DFT-r2SCAN run on F-doped amorphous In-Ga-O (one F_O, In:Ga = 2:1), charge -1, as a fluoride ion, with two electrons trapped near it, with F bonded to Ga at 1.91 Å, In at 2.22 Å, In at 2.44 Å (remark: a learned potential made the glass) finished: highest harmonic LVM wavenumber of the defect in a rigid host = 423 cm⁻¹, Bader charge on that F atom = -0.80 e
DFT-r2SCAN run on F_O in a-InGaZnO₄ (cooling rate 3 K/ps), charge -1, as a fluoride ion, with two electrons trapped near it, with F bonded to Zn at 2.04 Å, Zn at 2.11 Å, Ga at 2.31 Å (remark: a learned potential made the glass) finished: highest harmonic LVM wavenumber of the defect in a rigid host = 306 cm⁻¹, Bader charge on that F atom = -0.82 e
DFT-r2SCAN run on N-doped amorphous In-Zn-O (one N_O, In:Zn = 2:1), charge -1, as a nitride ion, with N bonded to Zn at 2.04 Å, Zn at 2.13 Å, In at 2.18 Å, In at 2.28 Å, In at 2.45 Å (remark: a learned potential made the glass; in a larger cell the conduction band may take its electrons) finished: highest harmonic LVM wavenumber of the defect in a rigid host = 508 cm⁻¹, Bader charge on that N atom = -1.53 e
DFT-r2SCAN run on interstitial O in a non-crystalline In-Ga-Zn mixed oxide (In:Ga:Zn = 4:2:3 by moles of metal), charge -2, as an oxide ion, with O bonded to Zn at 1.92 Å, In at 2.11 Å, In at 2.19 Å (remark: a learned potential made the glass) finished: highest harmonic LVM wavenumber of the defect in a rigid host = 583 cm⁻¹, Bader charge on that O atom = -1.30 e
DFT-r2SCAN run on interstitial Cl in a non-crystalline In-Ga-Zn mixed oxide (In:Ga:Zn = 2:1:2 by moles of metal), charge -1, as a chloride ion, with Cl bonded to Zn at 2.33 Å, In at 2.78 Å (remark: a learned potential made the glass) finished: highest harmonic LVM wavenumber of the defect in a rigid host = 242 cm⁻¹, Bader charge on that Cl atom = -0.68 e
DFT-r2SCAN run on F on O's site in amorphous In-Ga-Zn oxide (In:Ga:Zn = 3:1:2), charge -1, as a fluoride ion, with two electrons trapped near it, with F bonded to Ga at 1.93 Å, In at 2.28 Å, In at 2.31 Å (remark: a learned potential made the glass; in a larger cell the conduction band may take its electrons) finished: highest harmonic LVM wavenumber of the defect in a rigid host = 415 cm⁻¹, Bader charge on that F atom = -0.81 e
DFT-r2SCAN run on interstitial O in a non-crystalline In-Ga-Zn mixed oxide (In:Ga:Zn = 2:1:1 by moles of metal), charge -2, as an oxide ion, with O bonded to Zn at 1.93 Å, Ga at 2.02 Å, In at 2.29 Å, In at 2.41 Å (remark: a learned potential made the glass) finished: highest harmonic LVM wavenumber of the defect in a rigid host = 506 cm⁻¹, Bader charge on that O atom = -1.29 e
DFT-r2SCAN run on Cl-doped amorphous In-Ga-O (one Cl_O, In:Ga = 3:1), charge +1, as a chloride ion, with Cl bonded to Ga at 2.23 Å, In at 2.46 Å, Ga at 2.56 Å (remark: a learned potential made the glass) finished: highest harmonic LVM wavenumber of the defect in a rigid host = 352 cm⁻¹, Bader charge on that Cl atom = -0.62 e
DFT-r2SCAN run on one added water molecule (whole or as two hydroxyls) in amorphous In-Ga oxide (In:Ga = 1:1), charge 0, as two hydroxyls, with O bonded to In at 2.16 Å, In at 2.16 Å, Ga at 2.17 Å, and O bonded to Ga at 2.09 Å, In at 2.18 Å (remark: a learned potential made the glass) finished: highest harmonic LVM wavenumber of the defect in a rigid host = 3688 cm⁻¹, mean atoms-in-molecules (AIM) charge of that oxygen = -1.29 e
DFT-r2SCAN run on Cl on O's site in amorphous In-Ga-Zn oxide (In:Ga:Zn = 1:3:2), charge -1, as a chloride ion, with two electrons trapped near it, with Cl bonded to Ga at 2.36 Å, Zn at 2.79 Å (remark: a learned potential made the glass; in a larger cell the conduction band may take its electrons; the ion has left its site, so it's more like an interstitial near a neutral vacancy) finished: highest harmonic LVM wavenumber of the defect in a rigid host = 276 cm⁻¹, Bader charge on that Cl atom = -0.69 e
DFT-r2SCAN run on chlorine substituting for oxygen in amorphous indium gallium zinc oxide (In:Ga:Zn = 1:4:1), charge -1, as a chloride ion, with two electrons trapped near it, with Cl bonded to Ga at 2.44 Å, Ga at 2.46 Å, Ga at 2.55 Å (remark: a learned potential made the glass; in a larger cell the conduction band may take its electrons) finished: highest harmonic LVM wavenumber of the defect in a rigid host = 261 cm⁻¹, Bader charge on that Cl atom = -0.68 e
DFT-r2SCAN run on interstitial O in a non-crystalline In-Ga-Zn mixed oxide (In:Ga:Zn = 3:1:1 by moles of metal), charge -2, as an oxide ion, with O bonded to In at 2.03 Å, In at 2.13 Å, In at 2.20 Å (remark: a learned potential made the glass) finished: highest harmonic LVM wavenumber of the defect in a rigid host = 587 cm⁻¹, Bader charge on that O atom = -1.28 e
DFT-r2SCAN run on F on O's site in amorphous In-Ga oxide (In:Ga = 1:2), charge -1, as a fluoride ion, with two electrons trapped near it, with F bonded to Ga at 1.98 Å, Ga at 2.04 Å (remark: a learned potential made the glass) finished: highest harmonic LVM wavenumber of the defect in a rigid host = 365 cm⁻¹, Bader charge on that F atom = -0.81 e
DFT-r2SCAN run on F-doped amorphous Ga-Zn-O (one F_O, Ga:Zn = 2:1), charge -1, as a fluoride ion, with two electrons trapped near it, with F bonded to Ga at 1.95 Å, Ga at 1.95 Å (remark: a learned potential made the glass) finished: highest harmonic LVM wavenumber of the defect in a rigid host = 408 cm⁻¹, Bader charge on that F atom = -0.80 e
DFT-r2SCAN run on F on O's site in amorphous Ga2O3, charge +1, as a fluoride ion, with F bonded to Ga at 2.01 Å, Ga at 2.01 Å (remark: a learned potential made the glass) finished: highest harmonic LVM wavenumber of the defect in a rigid host = 405 cm⁻¹, Bader charge on that F atom = -0.80 e
DFT-r2SCAN run on N on O's site in amorphous In-Ga-Zn oxide (In:Ga:Zn = 2:2:1), charge -1, as a nitride ion, with N bonded to Ga at 1.85 Å, Ga at 1.88 Å, In at 2.12 Å (remark: a learned potential made the glass) finished: highest harmonic LVM wavenumber of the defect in a rigid host = 749 cm⁻¹, Bader charge on that N atom = -1.57 e